Calculated properties

bimolecular oxidative-addition reaction between Mo(C₆H₆)(CO)₂(g) and HI(g) producing MoH(C₆H₆)I(CO)₂(g)
functional: ωB97X-D3(BJ)
remark: the path may end in a higher isomer of the product
Hirshfeld charge on the Mo in the product: 0.27 e